Computed values

We ran r2SCAN meta-GGA on an O atom (bonded to 3 In; 3.54 Å from the defect) at an O vacancy (charge +2; the missing O was bonded to 1 In and 2 Ga; nearest metals Ga at 1.8 Å, In at 2.1 Å, Ga at 2.6 Å, Ga at 3.2 Å and In at 3.3 Å) in amorphous ternary oxide containing indium and gallium in a mole ratio of 1 to 2 (remark: not checked against measurements; a learned potential made the glass; includes a lasting rearrangement of the glass; without the cell's charged background, about 0.2 eV higher per unit of positive charge; with the core hole its sign may differ) and found that its initial-state O 1s binding-energy shift (relative to its element's mean in the defect-free film) is -0.45 eV and its initial-state O 1s binding-energy shift (relative to the same atom without the defect) is 0.07 eV.

When K on Ti's site in tetragonal PbTiO3 (P4mm) (with the pure elements as reservoirs) is calculated with rev-vdW-DF2 with HSE06 band edges (remark: not converged with the cell's size; not checked against measurements), the formation energy with Fermi level in mid gap is 6.57 eV and the most stable charge with Fermi level in mid gap is -3 e.

We ran r2SCAN with half a core hole on an O atom (neighbours Ga at 1.92 Å (which has 4 O), Ga at 1.93 Å (6 O), In at 2.23 Å (4 O), In at 2.62 Å (7 O); 2.34 Å from the defect) at an O vacancy (charge 0; the missing O was bonded to 2 In and 1 Ga; nearest metals In at 1.5 Å, In at 1.8 Å, Ga at 1.9 Å, Ga at 3.5 Å and In at 3.6 Å) in amorphous ternary oxide containing indium and gallium in a mole ratio of 2 to 1 (remark: such values missed their lab check; a learned potential made the glass) and found that its shift of the onset of the O K-edge absorption (relative to the same atom without the defect) is -0.30 eV and its shift of the centroid of the O K-edge absorption (relative to the same atom without the defect) is -0.46 eV.

When Re on Ga's site in InGaZnO4 (P2/m) (Ga and Zn ordered in rows, charge +1, spin 3/2, about C1 symmetry, nucleus: O with 1 Ga at 1.87 Å, 1 Re at 1.99 Å and 1 Zn at 2.08 Å, 1.99 Å from the atom with the most spin) is calculated with HSE06 hybrid DFT, the net p spin on the atom (in its PAW sphere) is 0.070 electrons.